First-principles data

When MoRu₂Ge in P4/mmm is calculated with r2SCAN meta-GGA, the resistivity times mean free path along worst axis is 13.9 ×10⁻¹⁶ Ω m².

We ran r2SCAN meta-GGA on Ga₅Pt₃Ba₂ in Ibam and found that its resistivity times mean free path along worst axis is 45.0 ×10⁻¹⁶ Ω m².

When Pt₁₉Ge₁₂ in C2 is calculated with r2SCAN meta-GGA, the resistivity times mean free path along worst axis is 41.3 ×10⁻¹⁶ Ω m².

When Pd₃Rh₂Sc₄ in P3̄m1 is calculated with r2SCAN meta-GGA, the resistivity times mean free path along worst axis is 17.6 ×10⁻¹⁶ Ω m².

When Pd₅Mn₃ in P4/mmm is calculated with r2SCAN meta-GGA, the resistivity times mean free path along worst axis is 31.2 ×10⁻¹⁶ Ω m².

When ZnIr₂Ni₈ in C2/m is calculated with r2SCAN meta-GGA, the resistivity times mean free path along worst axis is 15.7 ×10⁻¹⁶ Ω m² and the spin polarisation of current is 43 %.

We ran r2SCAN meta-GGA on Pt₉RuMg₂ in P4/mmm and found that its resistivity times mean free path along worst axis is 34.2 ×10⁻¹⁶ Ω m².

We ran r2SCAN meta-GGA on Ag₄SrBa₃ in Pmm2 and found that its resistivity times mean free path along worst axis is 36.2 ×10⁻¹⁶ Ω m².

We ran r2SCAN meta-GGA on Pt₅Ba₂P in I4mm and found that its resistivity times mean free path along worst axis is 244 ×10⁻¹⁶ Ω m².

When Zr2Zn16In in R3m is calculated with r2SCAN meta-GGA, the resistivity times mean free path along worst axis is 22.6 ×10⁻¹⁶ Ω m².

When Au₃Cs₂Sb₄ in Fmmm is calculated with r²SCAN+rVV10, the resistivity times mean free path along worst axis is 300 ×10⁻¹⁶ Ω m².

We ran r2SCAN meta-GGA on ZrPdZn in Cmcm and found that its resistivity times mean free path along worst axis is 17.2 ×10⁻¹⁶ Ω m².

We ran r²SCAN+rVV10 on Sr₂Sb in I4/mmm and found that its resistivity times mean free path along worst axis is 457 ×10⁻¹⁶ Ω m².

We ran r2SCAN meta-GGA on SrPdCu2Ga4 in R-3m and found that its resistivity times mean free path along worst axis is 83.9 ×10⁻¹⁶ Ω m².

When Pd₄ZrHf₂Sb₄ in Pm is calculated with r2SCAN meta-GGA, the resistivity times mean free path along worst axis is 275 ×10⁻¹⁶ Ω m².

When Al₄RhCoY₂ in Amm2 is calculated with r2SCAN meta-GGA, the resistivity times mean free path along worst axis is 19.2 ×10⁻¹⁶ Ω m².